Calculations on a neutral cobalt-on-magnesium antisite defect in MgCoNi2C [P4/mmm, No. 123] (periodic cell with 30 atoms) with BEEF-vdW yield a density of states within about 0.4 eV of the Fermi level of 0.752 states/eV per atom, a spin polarisation near the Fermi level of -18.28 %, a net spin moment of the cell of 4.394 μB and a largest spin moment on one atom of 2.076 μB.